{"formula": "Be2Ni3O8", "sg": "R-3m, #166", "xc": "r²SCAN+U+rVV10", "smallest vertical gap to the next band up among states near the conduction band edge [eV]": 0.26, "smallest principal value of the conduction-band effective mass tensor [m_0]": 0.80, "heaviest principal electron mass [m_0]": 1.27, "energy separation between the CBM and the opposite-spin conduction band edge [eV]": 0.00, "vertical energy gap from the conduction band edge to the next band up [eV]": 0.27, "closest approach in energy of the top valence band to the next lower band around the VBM [eV]": 0.00}